Simulation summary

gaseous MoO2(NH2)(iPr-amd) (name: amido(N,N'-diisopropylacetamidinato)dioxomolybdenum) was studied in G0W0@ωB97X-D3(BJ)//ωB97X-D3(BJ) (remark: not checked against measurements), where its binding energy of occupied level 25 (counted from the highest, with levels of like energy grouped) equals 17.8 eV, its binding energy of occupied level 26 (counted from the highest, with levels of like energy grouped) equals 19.0 eV, its binding energy of occupied level 27 (counted from the highest, with levels of like energy grouped) equals 20.4 eV, its binding energy of occupied level 28 (counted from the highest, with levels of like energy grouped) equals 22.4 eV, its binding energy of occupied level 29 (counted from the highest, with levels of like energy grouped) equals 23.8 eV and its binding energy of occupied level 30 (counted from the highest, with levels of like energy grouped) equals 23.9 eV.

Within G0W0@ωB97X-D3(BJ)//ωB97X-D3(BJ), gaseous Mo(EtCp)H2 (name: (ethylcyclopentadienyl)dihydridomolybdenum) (remark: not checked against measurements) is found to have a binding energy of occupied level 25 (counted from the highest, with levels of like energy grouped) of 27.6 eV.

gaseous Fe(C4H6)(CO) (name: (butadiene)(carbonyl)iron) was studied in G0W0@ωB97X-D3(BJ)//ωB97X-D3(BJ) (remark: not checked against measurements; spin-contaminated), where its binding energy of occupied level 25 (counted from the highest, with levels of like energy grouped) equals 25.6 eV and its binding energy of occupied level 26 (counted from the highest, with levels of like energy grouped) equals 34.2 eV.

gaseous Ru(acac)(CO) (name: (acetylacetonato)(carbonyl)ruthenium) was studied in G0W0@ωB97X-D3(BJ)//ωB97X-D3(BJ) (remark: not checked against measurements), where its binding energy of occupied level 25 (counted from the highest, with levels of like energy grouped) equals 31.5 eV and its binding energy of occupied level 26 (counted from the highest, with levels of like energy grouped) equals 33.5 eV.

Within G0W0@ωB97X-D3(BJ)//ωB97X-D3(BJ), gaseous Mn(allyl)2 (name: bis(allyl)manganese) (remark: not checked against measurements; a ground state's spin is unsure) is found to have a binding energy of occupied level 25 (counted from the highest, with levels of like energy grouped) of 18.6 eV, a binding energy of occupied level 26 (counted from the highest, with levels of like energy grouped) of 21.4 eV, a binding energy of occupied level 27 (counted from the highest, with levels of like energy grouped) of 24.7 eV and a binding energy of occupied level 28 (counted from the highest, with levels of like energy grouped) of 25.2 eV.

gaseous Rh(MeCp)2 (name: bis(methylcyclopentadienyl)rhodium) was studied in G0W0@ωB97X-D3(BJ)//ωB97X-D3(BJ) (remark: not checked against measurements), where its binding energy of occupied level 25 (counted from the highest, with levels of like energy grouped) equals 21.1 eV, its binding energy of occupied level 26 (counted from the highest, with levels of like energy grouped) equals 22.3 eV, its binding energy of occupied level 27 (counted from the highest, with levels of like energy grouped) equals 23.7 eV and its binding energy of occupied level 28 (counted from the highest, with levels of like energy grouped) equals 26.7 eV.

gaseous Ir(MeCp)(C2H4)2 (name: bis(ethylene)(methylcyclopentadienyl)iridium) was studied in G0W0@ωB97X-D3(BJ)//ωB97X-D3(BJ) (remark: not checked against measurements), where its binding energy of occupied level 25 (counted from the highest, with levels of like energy grouped) equals 21.7 eV, its binding energy of occupied level 26 (counted from the highest, with levels of like energy grouped) equals 23.0 eV, its binding energy of occupied level 27 (counted from the highest, with levels of like energy grouped) equals 23.9 eV and its binding energy of occupied level 28 (counted from the highest, with levels of like energy grouped) equals 27.3 eV.

gaseous Ta(CH2Ph)Cl4 (name: (benzyl)tetrachlorotantalum) was studied in G0W0@ωB97X-D3(BJ)//ωB97X-D3(BJ) (remark: not checked against measurements), where its binding energy of occupied level 25 (counted from the highest, with levels of like energy grouped) equals 24.1 eV, its binding energy of occupied level 26 (counted from the highest, with levels of like energy grouped) equals 24.4 eV, its binding energy of occupied level 27 (counted from the highest, with levels of like energy grouped) equals 24.6 eV, its binding energy of occupied level 28 (counted from the highest, with levels of like energy grouped) equals 25.1 eV and its binding energy of occupied level 29 (counted from the highest, with levels of like energy grouped) equals 27.1 eV.